DFT results

rock-salt NaBr (Fm-3m), (110) surface, 8.5 Å film / PBE+D4 / γ<sub>surf</sub>: 0.33 J m⁻²; vs experimental value: NaBr (Fm-3m): surface energy 0.178 J/m² ((001) face, extrapolated to 0 K, cleavage or contact angle)
(110)-oriented Ti<sub>2</sub>SnN<sub>3</sub>Br surface (P4/mmm), 10.8 Å slab / PBEsol / γ<sub>surf</sub>: -0.14 J m⁻²
(10-10)-oriented Co<sub>2</sub>AlSi<sub>2</sub> surface (P-3m1), 10.2 Å slab / PBE / γ<sub>surf</sub>: 2.19 J m⁻²
(10-10)-oriented HfNbC<sub>2</sub> surface (R-3m), 4.6 Å slab / PET-OMAD-S (machine-learned potential) / γ<sub>surf</sub>: 3.95 J m⁻²
(100)-oriented Ti<sub>2</sub>Mo<sub>3</sub> surface (C2/m), 12.7 Å slab / EAM (force field) / γ<sub>surf</sub>: 1.69 J m⁻²
(10-10)-oriented WN surface (P6<sub>3</sub>mc), 9.9 Å slab / LDA / γ<sub>surf</sub>: 1.57 J m⁻²
(100)-oriented TiMo<sub>2</sub>RuN<sub>2</sub> surface (Imm2), 8.3 Å slab / PET-MAD-S 1.6 (machine-learned potential) / γ<sub>surf</sub>: 1.93 J m⁻²
(100)-oriented Sr<sub>2</sub>MgWO<sub>6</sub> surface (I4/m), 8.3 Å slab / r2SCAN / γ<sub>surf</sub>: 1.52 J m⁻²